DFT results

At the harmonic transition-state theory on RPBE//rev-vdW-DF2 level, the reaction CH3NCH2* → CH2NCH2* + H* on Si-terminated tetragonal WSi2(112) (remark: the surface itself rearranges) shows a log10 of the forward rate constant in s⁻¹ at 200 °C of 6.9, a log10 of the forward rate constant in s⁻¹ at 300 °C of 7.9 and a log10 of the forward rate constant in s⁻¹ at 400 °C of 8.6.
At the HSE06-D3(BJ)//r2SCAN+rVV10 with a ωB97M-V cluster correction level, the etch step (*O)3SiH + HF(g) + HF(g) → (*O)2SiHF + *OH + HF(g) (HF breaking the Si-O back bond, with a second HF as the proton's relay) on α-cristobalite SiO2(101) with 4.9 Si-H per nm² (1.63 nm² cell) (remark: not checked against measurements; a better way to the gas may need less) shows an energy required to desorb the volatile reaction product of 0.33 eV.